ωB97M-V//ωB97X-D3(BJ) gives vapor-phase SiF2 insertion into a bond of HfCl4 producing Hf(SiClF2)Cl3 (remark: this method missed its lab check on transition metals' reaction enthalpies; the bond is only partly broken in the product) a ΔH of reaction at 298 K of -14.6 kJ mol⁻¹, a Gibbs free energy of the products relative to the reactants at 100 °C and 1 bar of 42.5 kJ mol⁻¹, a Gibbs free energy of the products relative to the reactants at 200 °C and 1 bar of 58.5 kJ mol⁻¹, a Gibbs free energy of the products relative to the reactants at 300 °C and 1 bar of 74.4 kJ mol⁻¹ and a Gibbs free energy of the products relative to the reactants at 400 °C and 1 bar of 90.2 kJ mol⁻¹.
r2SCAN+rVV10 predicts that the reaction F(g) → F(surface) on initially unpassivated TiN(100) with fluorine adsorbed to an areal density of 1.4 atoms/nm² (A = 0.71 nm² per surface cell) (remark: not checked against measurements) has an integral reaction energy at this coverage, averaged from zero coverage of -5.53 eV.
r2SCAN+rVV10 predicts that Ge:ZrO2 in the antipolar Pbca phase, 6.25 cation% Ge (in-plane cell vectors of the polar phase's (001) plane scaled by +3% biaxial strain, own orientation of lowest energy, one special quasi-random Zr30Ge2O64 cell) (remark: not checked against measurements) has a calculated bandgap energy (counting any defect levels) of 3.72 eV.
LC-ωPBE-D3(BJ)/SMD//B3LYP-D4 predicts that NH3-assisted hydrolysis of the Si–O bond in the SiO2 cluster model Si(OH)3-OSi(OH)3 in aqueous solution (3 extra explicit H2O, [etchant] = 1 M, associative pathway) (remark: this method missed its lab check) has an overall free-energy barrier ΔG‡ (25 °C, largest climb from the reactants or any earlier minimum) of 56.8 kJ mol⁻¹ and a log10 k (Eyring, per bond, k in s⁻¹, 25 °C, 1 M etchant) of 2.8.
scalar-relativistic ωB97M-V predicts that an isolated pair of neutral Kr and Hf atoms (lowest electronic state found, spin-unrestricted) (remark: unlike r2SCAN's) has a 2M_S at R = 1.1 Å of 0.00, a 2M_S at R = 1.2 Å of 2, a 2M_S at R = 1.3 Å of 2, a 2M_S at R = 1.4 Å of 2, a 2M_S at R = 1.5 Å of 2 and a 2M_S at R = 1.6 Å of 2.
r2SCAN+rVV10 predicts that the reaction GeH3SiH3(g) + H* → SiH3* + GeH4(g) (exchange with a surface group; the molecule's Si atom gives one of its own H atoms to the leaving group, and takes the surface's) at a surface Si atom on Si(110) with hydrogen termination (lateral cell size 1.25 nm²) (remark: its k-points omit Γ, so the gap may be too wide) has a vacuum-referenced highest occupied level of the unreacted slab of -5.30 eV, a slab LUMO energy relative to vacuum before the reaction step of -3.23 eV and an energy of the slab's highest occupied state with respect to vacuum after reaction and desorption of any gaseous byproduct of -5.32 eV.
r2SCAN+rVV10 predicts that polar orthorhombic (Pca21) ZrO2 ((001) film at -3% biaxial strain, uniform polarization reversal through the tetragonal structure) (remark: this method missed its lab check; real films switch at far lower fields) has an intrinsic Ec from the steepest slope of the path (forward) of 12.6 MV/cm and a backward intrinsic coercive field (maximum-slope estimate from the switching path) of 12.7 MV/cm.
PBE0-D3(BJ)//ωB97X-D3(BJ) predicts that the gas-phase addition Nb((CH3)3CN)(N(CH3)2)3 + H2 → NbH((CH3)3CNH)(N(CH3)2)3 (remark: not checked against measurements) has a ΔH of reaction at 298 K of 26.0 kJ mol⁻¹.
rev-vdW-DF2 predicts that the reaction Ti(CH3CH(CH3)O)4(g) + 1/2 [AlCl3]2(g) + 7/2 H2(g) → TiAl(s) + 4 CH3CH(CH3)OH(g) + 3 HCl(g) (remark: this method missed its lab check, putting depositions too far uphill) has an electronic energy of reaction of 7.10 eV, a reaction Gibbs energy at 200 °C with all gaseous species at partial pressures of 1 bar of 5.68 eV, a reaction Gibbs energy at 300 °C with all gaseous species at partial pressures of 1 bar of 5.33 eV and a reaction Gibbs energy at 400 °C with all gaseous species at partial pressures of 1 bar of 4.99 eV.
HSE06 ΔSCF on r2SCAN geometries gives a Ga atom (neighbours O at 1.85, 1.86, 1.86 and 1.90 Å; nearest metal Ga at 2.93 Å; 2.84 Å from the defect) at interstitial H (charge +1; as a hydroxyl; nearest metals Zn at 2.5 Å, Zn at 2.7 Å, Zn at 2.8 Å, Ga at 2.8 Å and Ga at 3.1 Å) in amorphous Ga-Zn mixed oxide with a molar Ga-to-Zn ratio of 1:2 (remark: not checked against measurements; a learned potential made the glass; includes a lasting rearrangement of the glass; without the cell's charged background, about 0.2 eV higher per unit of positive charge) a XPS chemical shift ΔEb of the Ga 2p level relative to its mean in the defect-free film of -0.05 eV.
harmonic transition-state theory on rev-vdW-DF2 gives the reaction Hhfac* → hfac* + H* on Cu(111) (Hhfac: hexafluoroacetylacetone (enol), hfac: hexafluoroacetylacetonate) (remark: this method missed its lab check on barriers) a 200 °C forward rate constant, log10(k/s⁻¹) of 6.7, a 300 °C forward rate constant, log10(k/s⁻¹) of 7.8, a 400 °C forward rate constant, log10(k/s⁻¹) of 8.6, a log10(k_rev/s⁻¹) at 300 °C, per site at unit coverages of 6.0 and a reactive sticking coefficient at 300 °C (log10) of -5.7.
RPBE on r2SCAN geometries gives Na(i) migration in cobalt disilicide (Fm-3m) (remark: not checked against measurements) a migration energy for three-dimensional diffusion of 2.17 eV and a formation energy of the highest transition state for Na migration, referenced to bulk Na of 5.26 eV.
scalar-relativistic LDA predicts that a pair of neutral Xe and Ir atoms in vacuum (for the lowest-energy unrestricted determinant found) (remark: unlike r2SCAN's) has a 2M_S at R = 2.6 Å of 1.
scalar-relativistic LDA gives a pair of neutral Ne and Xe atoms in vacuum (most stable electronic state found, E = 0 for the dissociated atoms) (remark: the same calculation in r2SCAN missed its lab check on noble gases' repulsion below 80 eV) an E_int at R = 0.5 Å of 1042.9 eV, an E_int at R = 0.6 Å of 606.7 eV, an E_int at R = 0.7 Å of 378.4 eV, an E_int at R = 0.8 Å of 237.4 eV, an E_int at R = 0.9 Å of 147.9 eV and an E_int at R = 1 Å of 93.38 eV.
ωB97X-D3(BJ) gives gaseous ZrMe(OMe)⁺ (doublet, cation of: methoxo(methyl)zirconium) a zero-point energy correction of 2.064 eV.
HSE06 on r2SCAN geometries predicts that an O atom (neighbours Ga at 1.89 Å (which has 4 O), Ga at 1.93 Å (5 O), Zn at 2.15 Å (4 O), Zn at 2.22 Å (4 O); 2.39 Å from the defect) at interstitial H (charge -1; as H on metal; nearest metals Ga at 1.6 Å, Zn at 2.1 Å, Ga at 2.7 Å, Ga at 3.1 Å and Ga at 3.2 Å) in amorphous In-Ga-Zn oxide (In:Ga:Zn = 1:2:1) (remark: such values missed their lab check; a learned potential made the glass; usually not the lowest form at this charge; includes a lasting rearrangement of the glass) has a ¹⁷O quadrupolar coupling constant C_Q of 2.75 MHz and an EFG asymmetry parameter η of 0.84.